DFT results

[RPBE ΔSCF on r²SCAN+rVV10 geometries] pristine tungsten (110) substrate, surface W atom (bonded to 10 W, and to 2 C and Ru of the adsorbate; 0.1 Å below the adsorbate-free surface's top heavy atom) beside intact adsorbed tricarbonyl(2,3-dimethylbutadiene)ruthenium, coverage 0.88 per nm² (remark: its lab check passed, but had no case like this; at best metastable, as a reacted form is lower): core-level W 4f7/2 binding energy (from the Fermi level, calibrated to one measured line) = 30.94 eV, core-level W 4f7/2 binding-energy shift (relative to the substrate's own line) = -0.45 eV